Computed values

When a Zn atom (bonded to 4 O; 3.33 Å from the defect) at an O vacancy holding two H (charge +2; as one H on metal and a hydroxyl; the missing O was bonded to 1 Ga and 3 Zn; nearest metals Ga at 1.9 Å, Zn at 1.9 Å, Zn at 2.1 Å, Zn at 2.8 Å and Zn at 3.3 Å) in amorphous oxide of Ga and Zn in the atomic ratio 1:2 is calculated with r²SCAN (remark: not checked against measurements; a learned potential made the glass; without the cell's charged background, about 0.2 eV higher per unit of positive charge; with the core hole its sign may differ), the Zn 1s XPS binding energy shift (initial-state approximation) referenced to the mean of all Zn sites in the defect-free film is 0.37 eV and the Zn 1s binding energy shift without final-state effects, relative to the same atom in the absence of the defect is 0.22 eV. We ran ωB97M-V//ωB97X-D3(BJ) on the gas-phase dissociative electron attachment e⁻ + IrCp(CO)(CNMe) → IrCp(CO)⁻ + CNMe (CNMe: methyl isocyanide) (remark: not checked against measurements) and found that its 0 K thermochemical threshold energy is 1.32 eV. We ran ωB97X-D3(BJ) on the transition state of the gas-phase ligand exchange Cu(acac)2 + AlH3 → CuH(acac) + AlH2(acac) (doublet path, step 1 of 2; acac: acetylacetonate) and found that its scissile Cu–O bond distance is 1.96 Å, its MBO(Cu–O) for the bond broken during the reaction is 0.74, its scissile Al–H bond distance is 1.66 Å, its MBO(Al–H) for the bond broken during the reaction is 0.69, its Cu–H distance (bond formed in the reaction) is 1.89 Å and its MBO(Cu–H) for the bond formed during the reaction is 0.30. We ran r2SCAN+rVV10 on one Bi atom on a free-standing pristine SnS$_{2}$ monolayer with the octahedral 1T structure (where it lands) and found that its net Bader charge of Bi is 1.01 e, its minimum Bi–S distance is 2.65 Å and its minimum Bi–Sn distance is 2.86 Å. We ran rev-vdW-DF2 on the cleavage of adsorbed TiHNF into adsorbed TiHF and one N adatom on the (N,Ti)-terminated (100) face of TiN (remark: this method puts whole depositions too far uphill) and found that its reaction energy with each species adsorbed separately is 2.79 eV. We ran DD-PBE0 on HSE06 geometries on the vacancy-C pair (VO–CAl) in corundum (aluminium oxide) (charge 0, spin 1/2, about C1 symmetry, nucleus: O with 4 Al at 1.80 to 2.03 Å, 2.41 Å from the atom with the most spin) (remark: this charge is never the stable one) and found that its ¹⁷O A$_{iso}$ is -17.0 MHz, its ¹⁷O axial hyperfine parameter b with A∥ = a + 2b is -6.33 MHz, its electric quadrupole interaction constant eQV_zz/h of O-17 is 2.74 MHz and its Voronoi spin population of the atom is 0.038 electrons. We ran r2SCAN+rVV10 on a short-circuited ZrB$_{2}$(0001)/HfO$_{2}$(001)/ZrB$_{2}$(0001) capacitor with a polar Pca2_1 film and B-terminated electrodes (8 cation planes thick, AlB2-type ZrB2 strained to fit the film, abrupt single-domain model, polarization counted from cubic fluorite) (remark: the same calculation in HSE06 missed its lab check) and found that its conduction-band offset from the electrode Fermi level (P away from the interface) is 2.44 eV, its Schottky barrier for electrons Φ$_{Bn}$ (P toward the contact) is 3.18 eV, its Schottky barrier for holes Φ$_{Bp}$ (P away from the contact) is 2.64 eV and its hole SBH at the interface on the head side of the polarization vector is 1.90 eV. We ran ωB97M-V without VV10//ωB97X-D3(BJ) on gaseous Mn(OH)(CO)3 (name: tricarbonyl(hydroxo)manganese) and found that its dipole moment is 1.25 D.